Computed values

| crystal | space group | functional | result |
|---|---|---|---|
| cubic TiCo4Rh | F-43m | DFT-r2SCAN | nearest neighbours (Co–Co) 2.34 Å; nearest neighbours (Co–Rh) 2.75 Å; nearest neighbours (Ti–Co) 2.75 Å |
| orthorhombic La2YPd2AgIn3 | Amm2 | DFT-r2SCAN | nearest neighbours (Ag–In) 2.84 Å; nearest neighbours (Pd–In) 2.90 Å; nearest neighbours (Y–Pd) 3.08 Å; nearest neighbours (La–Pd) 3.11 Å |
| tetragonal Ti2Ni2GaBi | I-42d | DFT-r2SCAN | calculated least direct gap 0.54 eV; calculated band gap with spin-orbit coupling 0.53 eV |
| triclinic Sr4(BO3)2(O2) | P-1 | DFT-r2SCAN | mean Bader charge (Sr) 1.63 e; mean Bader charge (B) 2.38 e; mean Bader charge (O) -1.41 e |
| monoclinic C6H24F6N2O2Sn | C2/m | r2SCAN+rVV10 shifted to the HSE06 gap | onset of direct absorption at 1 per μm 7.53 eV; calculated onset above band gap 0.35 eV; onset of direct absorption at 10 per μm 8.58 eV; direct absorption at 589 nm 0.00 per μm; efficiency of an ideal solar cell 0.5 μm thick by direct absorption 0.0 % |
| C7H5BrO2 | P21/c | DFT-HSE06 | calculated band gap 3.20 eV |
| trigonal Hf3PtCu2 | P-3m1 | DFT-r2SCAN | bulk modulus 148 GPa |
| trigonal Sr3Ga3SbSi2O14 | P321 | DFT-r2SCAN | quadrupole coupling size (Ga) 27.2 MHz; highest NQR line (Ga) 13.6 MHz; field gradient Vzz (Sb) -3.71 ×10²¹ V/m²; field gradient's asymmetry (Sb) 0.00; quadrupole coupling size (Sb) 48.8 MHz; highest NQR line (Sb) 14.6 MHz |
| orthorhombic Y2BiSbO8 | Cmmm | DFT-r2SCAN | distance to the next valence band 0.25 eV |
| tetragonal BaNiGa6 | P4/mmm | DFT-r2SCAN | interband ε2 (0.5 eV) 66; interband ε2 (0.75 eV) 55; interband ε2 (1 eV) 35; interband ε2 (1.25 eV) 25; interband ε2 (1.5 eV) 18; interband ε2 (2 eV) 19 |
| rhombohedral TeSe2 | R-3m | r2SCAN+rVV10 | mean Bader charge (Te) 0.90 e; mean Bader charge (Se) -0.45 e |
| orthorhombic MgZnGeO4 | Imma | DFT-r2SCAN | shear modulus 91.5 GPa; Young's modulus 236 GPa; Poisson ratio 0.29; density 5.28 g/cm³; hydrostatic bulk modulus 186 GPa; universal anisotropy index 0.23 |
| SrMoCoP2 | I-4m2 | DFT-r2SCAN | volume 18.5 Å³ per atom |
| rhombohedral PtCuAu2 | R3m | DFT-r2SCAN | interband ε2 (0.5 eV) 73; interband ε2 (0.75 eV) 48; interband ε2 (1 eV) 24; interband ε2 (1.25 eV) 20; interband ε2 (1.5 eV) 16; interband ε2 (2 eV) 13 |
| CaHfGe2O7 | C2 | DFT-r2SCAN | electrons per atom (filled shells, Hf 5d) 1.7; band centre from the valence band top (filled shells, Hf 5d) -2.90 eV; electrons per atom (filled shells, Ge 4s) 0.5; band centre from the valence band top (filled shells, Ge 4s) -6.82 eV; electrons per atom (filled shells, Ge 4p) 1.0; band centre from the valence band top (filled shells, Ge 4p) -3.73 eV |
| tetragonal Ca5PtGa2 | I4/mcm | DFT-r2SCAN | states at Fermi level with spin-orbit coupling 0.69 per eV per atom |
| orthorhombic Sr2PtCuGa4 | Amm2 | DFT-r2SCAN | width of hyperbolic range 0.00 eV; mean interband ε2 from 800 to 2500 nm 34 |
| trigonal MgZn7O8 | P3m1 | DFT-r2SCAN | field gradient Vzz (Mg) 0.26 ×10²¹ V/m²; field gradient's asymmetry (Mg) 0.00; quadrupole coupling size (Mg) 1.23 MHz; highest NQR line (Mg) 0.369 MHz |
| orthorhombic Ti3CrIr2 | Cmmm | DFT-r2SCAN | calculated band gap 0.00 eV |
| MnNi2Cu | I-4m2 | DFT-r2SCAN | resistivity times mean free path along worst axis 15.4 ×10⁻¹⁶ Ω m²; spin polarisation of current 12 % |
| monoclinic La4Ni2Au5 | P2/m | DFT-r2SCAN | interband ε2 (0.5 eV) 68; interband ε2 (0.75 eV) 42; interband ε2 (1 eV) 31; interband ε2 (1.25 eV) 26; interband ε2 (1.5 eV) 19; interband ε2 (2 eV) 14 |
| cubic K4ZnPu3O12 | Im-3m | DFT-r2SCAN | magnetisation 0.24 T |
| SrIr2Zn3 | P6/mmm | DFT-r2SCAN | nearest neighbours (Ir–Zn) 2.55 Å; nearest neighbours (Sr–Ir) 2.97 Å |
| orthorhombic La2MgIr2Al | Ibam | DFT-r2SCAN | wavelength (dip in reflectance) 560 nm; reflectance (dip in reflectance) 46 % |